Simulation summary

Task: estimate the PBEsol+DMFT result for N substituting for O in Li2CuO2 (space group C2/m) (1 in 12).
Answer: maximum long-time d-shell magnetic moment in the paramagnetic phase 0.841 μB and largest instantaneous d-shell moment m_inst 0.939 μB

Task: estimate the PBEsol+DMFT result for a Cr dopant on a Mo site in MoIr₃ (space group P6₃/mmc, #194) (1 in 6).
Answer: maximum long-time d-shell magnetic moment in the paramagnetic phase 0.814 μB and largest instantaneous d-shell moment m_inst 2.215 μB

Task: estimate the PBEsol+DMFT result for Ru₃Co₃Cu₂ (space group Pmm2, #25).
Answer: maximum long-time d-shell magnetic moment in the paramagnetic phase 0.817 μB, largest instantaneous d-shell moment m_inst 1.627 μB and m*/m_band 1.838

Task: estimate the PBEsol+DMFT result for Zr₆FeNi (space group Fmmm, #69).
Answer: maximum long-time d-shell magnetic moment in the paramagnetic phase 0.533 μB, largest instantaneous d-shell moment m_inst 1.784 μB and m*/m_band 1.227

Task: estimate the PBEsol+DMFT result for Ti₂NbPt₃ (001) (space group Imma, #74) (11.8 Å film).
Answer: maximum long-time d-shell magnetic moment in the paramagnetic phase 0.458 μB, largest instantaneous d-shell moment m_inst 1.831 μB and m*/m_band 1.233

Q: What does PBEsol+DMFT give for ZrNbFe₂AsP (space group Pmn2₁, #31)?
A: The maximum long-time d-shell magnetic moment in the paramagnetic phase is 0.294 μB, the largest instantaneous d-shell moment m_inst is 1.748 μB and the m*/m_band is 1.345.

Q: What does PBEsol+DMFT give for Ta2VO6 (space group C2/m)?
A: The maximum long-time d-shell magnetic moment in the paramagnetic phase is 2.954 μB and the largest instantaneous d-shell moment m_inst is 3.018 μB.

Q: What does PBEsol+DMFT give for Fe₄PtPd₃ (space group Cmmm, #65)?
A: The maximum long-time d-shell magnetic moment in the paramagnetic phase is 2.756 μB and the largest instantaneous d-shell moment m_inst is 2.912 μB.